Calculated properties

DFT-LDA predicts that a neutral native Ni interstitial (Ni_i) in intermetallic LaNiBi [F-43m, No. 216] (24-atom cell, from the pure elements) (remark: doubtful: it includes the strain energy of another functional's geometry) has a formation energy of 1.29 eV. PET-OMAD-S (machine-learned potential) gives InAl3As3Sb [R3m] (remark: without LO-TO splitting) a highest zone-center phonon frequency of 356 cm⁻¹. HSE06 hybrid DFT predicts that a substitutional Si impurity at the Ga site (Si_Ga) (site 3 of 3) in Ga7AlAs8 (gallium aluminum arsenide) [R3, No. 146] (1 in 14) (remark: doubtful: a hybrid seldom loses a moment, so this one has probably kept a false state from its start) has a computed gap between filled and empty levels of 0.000 eV, a net spin moment of the cell of 0.000 μB and a largest spin moment on one atom of 0.000 μB. r2SCAN meta-GGA predicts that the (010) surface plane of Cd4SeTe4Zn [Cm, No. 8] (8.9 Å film) has an ionization potential of 5.63 eV.